Calculated properties

Formula; Space group; Theory; Atomic volume [Å³ per atom]
Ag1 Al5 Ti4; P4/mmm, tetragonal; DFT (r2SCAN); 16